r²SCAN+rVV10 predicts that fluorite-type RaF₂(111) on rhombohedral SnSb₂Te₄(0001) has a work per unit area to separate the interface into two free surfaces of 0.304 J m-2, a shortest distance across the interface of 3.53 Å and an interfacial dipole of 0.0617 eV.